Calculated properties

- double perovskite Sr2AlNbO6: HSE06 theoretical band gap 4.61 eV
- CsNa2VO4 in I-42m: PBEsol (remark: doubtful) hole eff. mass (directional harmonic avg.) 2.065 m0
- KScTe2 in R-3m: HSE12 theoretical smallest valence-to-conduction band gap at the same k-point 2.563 eV, hole eff. mass (directional harmonic avg.) 0.305 m0
- HfTaS2Se2 in P-3m1: rVV10 average DOS within approximately ±0.2 eV of the Fermi level 0.432 states/eV per atom, Voigt–Reuss–Hill shear modulus 26.45 GPa, Hill-averaged Young's modulus 65.28 GPa, c11 130.1 GPa, c12 27.57 GPa, c13 12.25 GPa
- SrCuSeF in P4/nmm, +1.5% biaxial strain parallel to (001): PBEsol+D3(BJ) CBM effective mass 0.26 m0
- Sc5Bi4S in I4/mmm: r2SCAN E_f -1.04 eV/atom
- ordered AlP0.8Sb0.2 in R3m, under uniaxial strain of +0.75% in the [0001] direction: OFR2 (remark: doubtful: the gap is so narrow that the bands may be crossed or inverted) theoretical smallest valence-to-conduction band gap at the same k-point 0.970 eV
- Nb4ZrC3 in P63/mmc: PBEsol average DOS within approximately ±0.4 eV of the Fermi level 0.551 states/eV per atom
- Sr6IrO in P-31m, uniaxially strained by +1.6% along [0001], zero transverse strain: HSE06 average DOS within approximately ±0.2 eV of the Fermi level 0.570 states/eV per atom, strain energy 2.049 meV/atom, uniaxial stress (tension positive) 0.959 GPa
- MgCd2Zn3S6 in P3m1, +2% biaxial strain parallel to (11-20): GW (G₀W₀@PBE) theoretical band gap 2.28 eV
- TlNa4Cl5 in Immm: vdW-DF-cx volume 25.2 Å^3/atom
- IrAlO4 in Cmmm: r2SCAN ρ_calc 7.976 g/cc, average nearest-neighbor distance 1.910 Å